At the HISS level, Ni2Cu3 in Immm (-1% biaxial strain in the (100) plane) (remark: doubtful: the cells may be in different spin or electronic states, so their differences needn't come from the stated change) shows a net spin moment of 0.37 μB per atom.